formula  symmetry  functional  remark  ΔH_mix relative to Pb₂Sn₂S₃Se (Cm) and Pb₂Sn₂Te₃Se (Cm) [meV atom⁻¹]
Pb2Sn2Te2SSe  Cm  LDA  doubtful: it includes the strain energy of another functional's geometry  22.48